monolayer SnSe2 on a polar monolayer of CuBiP2Se6, √3×√3 on 1×1 cells, rotated by 30°, the polar layer strained to fit, the polar layer's dipole away from SnSe2, which lies on its side without the Cu / HSE06-D3(BJ) on r2SCAN+rVV10 geometries (remark: not checked against measurements) / change in electrostatic potential from the vacuum below to the vacuum above: -0.348 V